| formula | symmetry | system | method | remark | result |
|---|---|---|---|---|---|
| NbRuBa2O6 | P4/mmm | N replacing O (N_O) (next to 2 Nb), dopant: N, 16.7% | DFT-PBE | - | spin polarisation near the Fermi level -13.22 % |
| ordered In0.8Ga0.2P(100) surface | Imm2 | 4.1 Å slab | DFT-PBE | - | electron affinity 3.45 eV |
| ordered W0.5Mo0.5S2 | R3m | neutral Mo vacancy (V_Mo), 24-atom supercell | PBE+D3(BJ) | doubtful: the moment doesn't fit the electron count, so bands are partly filled on this k-mesh | net spin moment of the cell 1.841 μB; largest spin moment on one atom 0.244 μB |
| ordered ZnS0.5Te0.5(11-20) surface | P3m1 | 8.1 Å slab | rSCAN | - | electron affinity 3.30 eV |
| dihafnium silicide (Hf2Si) | - | (101) slab, ~10 Å thick, outermost Si replaced by Ga | DFT (LDA) | - | mean distance to the nearest neighbour 2.683 Å; height between the outermost atoms 8.514 Å; distance from a replaced site to the nearest atom of the rest of the film 2.715 Å |
| Zr3Nb2HfC3N3(10-10) surface | P31m | 14.3 Å slab | DFT-PBE | - | mean distance to the nearest neighbour 2.192 Å; distance between the film's outermost nuclei 12.77 Å; shortest distance between two atoms 2.022 Å |
| WTiCAl | R3m | neutral Ti vacancy (V_Ti), supercell size: 28 atoms, reference: pure elements | DFT-PBE | - | formation energy 2.98 eV |
| ordered InP0.75As0.25 | Amm2 | - | DFT-PBEsol | - | formation energy -0.21 eV per atom |